Calculated properties

At the PBEsol level, phosphorus at a coherent Σ3 (111)[1-10] twin boundary in face-centered cubic copper (segregant areal density 1.51 nm^-2) (remark: the same calculation in r2SCAN missed its lab check; the solute's site lies off the boundary plane) shows a segregation energy from its most stable site in bulk Cu (negative if bound) (most stable site) of -0.03 eV.
According to RPBE + harmonic transition-state theory on rescaled r2SCAN geometries and vibrations, fluorine interstitial migration in AlIr [Pm-3m] (P_HF = P_H<sub>2</sub> = 1 bar, hypothetical dilute solution with compound formation suppressed) (remark: not checked against measurements; the real crystal is probably full of vacancies, unlike this ideal one) has a log10 of the permeability in atoms/(m s) (100 °C) of -51.2, a log10 of the permeability in atoms/(m s) (400 °C) of -20.4 and a log10 of the permeability in atoms/(m s) (800 °C) of -6.1.
At the r2SCAN+rVV10 level, a freestanding (011)-oriented monoclinic ZrO<sub>2</sub> (P21/c) thin film with a thickness of 8 cation layers (with 4 adsorbed H<sub>2</sub>O per face in a 38 Å² surface unit cell) (remark: not checked against measurements; some molecules are loosely bound and turn easily; sensitive to the arrangement of H) shows a magnitude of the difference between its faces' vacuum levels of 0.01 eV and a change in ionisation energy from the bare film (from the bulk band edge, mean of both faces) of -0.95 eV.
At the r2SCAN+rVV10 level, the band of the N-H stretch of NH2 bonded to Hf and Si (the lower in wavenumber of 2 such; one mode per cell) at the reacting site after the step N-H* + HfCl4 → N-HfCl3* + HCl on SiO<sub>2</sub>(101) (α-cristobalite, 4.9 NH<sub>2</sub>/nm²) (cell covering 1.6 square nanometres) (remark: one of several forms of this termination; the product may have lower forms) shows a mean length of the stretching bonds of 1.023 Å and a Cartesian force constant between the bond's two atoms (along the bond) of 38.3 eV/Å².
According to rev-vdW-DF2 on r2SCAN+rVV10 geometries, a single Zr atom adsorbed on a free-standing 1H-MoS<sub>2</sub> monolayer containing one substitutional Nb at one Mo site (remark: the same calculation in r2SCAN+rVV10 missed its lab check; a lower state that displaces an atom of the sheet isn't counted) has a binding energy (at its deepest site, against the free atom, positive if bound) of 4.60 eV and an energy relative to an adatom on the pristine sheet (at its deepest site) of -1.20 eV.
At the PBE0-D3(BJ)//ωB97X-D3(BJ) level, the gas-phase addition pathway from MoO<sub>2</sub>Cl<sub>2</sub> + NH<sub>3</sub> to Mo(NH<sub>2</sub>O)(OH)Cl<sub>2</sub> (remark: not checked against measurements; spin-contaminated; part of the path wasn't followed, so the barrier may be higher) shows a transition-state enthalpy at 298 K (relative to the separated reactants, singlet path, step 2 of 2) of 295.8 kJ/mol.
At the DD-PBE0 level, oxygen vacancy in 3:1:2 amorphous In-Ga-Zn oxide (In:Ga:Zn cation ratio) (remark: a learned potential made the glass; not checked against measurements; some of its traps are shallow in r2SCAN, and may ionise in a larger cell) shows a standard deviation over samples of the transition level (+2/0, between each charge's most stable site) of 0.17 eV.
According to HSE06 band edges on the r2SCAN+rVV10 line-up, the short-circuited Pt/BaTiO<sub>3</sub>/Pt heterostructure (tetragonal P4mm film, all layers (001)-oriented) (9 cation planes thick, ending in TiO2, fcc Pt strained to fit the film, abrupt single-domain model, polarity named as it started) (remark: this method missed its lab check; the film is so thin that its interfaces distort its middle; the film lost most of its polarization as it relaxed; carriers spilled into the film in r2SCAN+rVV10, so barriers and fields reflect a pinned band edge, not the interface) has an electron barrier (interface that the polarization points away from) of 0.39 eV, an electron barrier (interface that the polarization points toward) of 0.34 eV, a hole barrier (interface that the polarization points away from) of 2.89 eV and a hole barrier (interface that the polarization points toward) of 2.95 eV.
According to LAK on r2SCAN geometries, an O atom (bonded to 2 In and 2 Zn at 2.00 to 2.25 Å) in amorphous InGaZnO4 (cooled at 3 K/ps) (defect-free, quenched sample 5) (remark: such values missed their lab check; a learned potential made the glass) has a quadrupole coupling C_Q of ¹⁷O of 2.38 MHz.
At the optB88-vdW//r2SCAN+rVV10 level, the reaction O-H* + Ru(tmm)(CO)3 → O-Ru(CO)3(tmm·H)* (Ru(tmm)(CO)3 = tricarbonyl(trimethylenemethane)ruthenium) at a full inhibitor layer of trimethoxy(propyl)silane (bound by Si(nPr)(OMe)3 + H* → SiC5H13O2* + CH4O; 1.8 per nm²), less one molecule per cell, on TiN(111), with a full layer of O in the places of the next N, and H on one O in three (1.62 nm² cell) (remark: not checked against measurements; from a constrained structure, not a true saddle) shows a transition-state energy (relative to the separated reactants) of -0.66 eV, an activation barrier (from the adsorbed state) of 0.33 eV and a shift of the transition-state energy by the inhibitor (inhibited less uninhibited surface, each at its best site) of -1.30 eV.
According to HSE06, a carbon antisite on the silicon site (C<sub>Si</sub>) in 4H-carborundum [P6<sub>3</sub>mc] (most favourable atomic arrangement for each defect charge) (remark: not checked against measurements) has a lowest principal value of the elastic dipole (positive if it expands the crystal) (charge 0) of -14.7 eV, a middle principal value of the elastic dipole (positive if it expands the crystal) (charge 0) of -14.7 eV and a highest principal value of the elastic dipole (positive if it expands the crystal) (charge 0) of -14.4 eV.
According to CCSD(T)//PBE0-D3(BJ), the gas-phase reaction WOCl4(NCMe) → WOCl4 + MeCN (NCMe: acetonitrile) has a bond dissociation enthalpy at 298 K of 64.3 kJ/mol.